Simulation summary

| Compound | Case | Method | Remark | ⁶⁷Zn quadrupole coupling constant (C_Q) [MHz] | Asymmetry parameter η of the electric field gradient tensor |
|---|---|---|---|---|---|
| a-InGaZnO4 (low density, 5.24 g/cc) | Zn atom (bonded to 4 O; 3.89 Å from the defect) at an O vacancy holding one H (charge -1; as H on metal; the missing O was bonded to 1 Ga and 2 Zn; nearest metals Zn at 1.6 Å, Ga at 1.7 Å, Zn at 2.1 Å, Zn at 2.8 Å and Zn at 3.7 Å) | r2SCAN | such values missed their lab check; a learned potential made the glass; it may ionize in a larger cell; metals trap two of the electrons, and in HSE06 such forms are almost never as stable as charge +1; the sign means little, as η is near 1 | 11.8 | 0.94 |